Computed values

[PBE+D3(BJ)] rhombohedral BiSbTe3 (space group R3m, no. 160), atomically thin sheet, layer number N = 1: cleavage energy = 0.5 J m⁻²
[rev-vdW-DF2] tetragonal PtZnO2 (space group P4/nmm, no. 129), atomically thin sheet, layer number N = 1: cleavage energy = 0.5 J m⁻²
[MACE-MPA-0+D3(BJ) (machine-learned potential)] triclinic Re3S4Cl (space group P-1, no. 2), atomically thin sheet, layer number N = 1: cleavage energy = 0.5 J m⁻²
[PBE+D3(BJ)] rhombohedral Mg2SiSe6S (space group R3, no. 146), atomically thin sheet, layer number N = 1: cleavage energy = 0.3 J m⁻²
[rVV10] monoclinic NbW2S6 (space group Cm, no. 8), atomically thin sheet, 2L: cleavage energy = 0.5 J m⁻²
[PBE+D3(BJ)] 4H-SnS2 (space group P63mc, no. 186), atomically thin sheet, 3L: cleavage energy = 0.3 J m⁻²
[PBE+D3(BJ)] CdI2-type HfS2, atomically thin sheet, 2L: cleavage energy = 0.4 J m⁻²
[SevenNet-l3i5 (machine-learned potential)] orthorhombic C (space group Fmmm, no. 69), atomically thin sheet, layer number N = 1 (remark: doubtful: it includes the strain energy of another functional's geometry): cleavage energy = -0.1 J m⁻²